DFT results

At the DFT-r2SCAN level, the (10-10) surface of Zr3PtNi2Zn3 (P-62m) (18.0 Å film) shows a surface energy of 2.19 J m⁻².

At the DFT-HSE06 level, a (001)-oriented surface of intermetallic NbRhNi2 (#59) (4.6 Å slab) (remark: doubtful: it includes the strain energy of another functional's geometry) shows a surface energy of 2.77 J m⁻².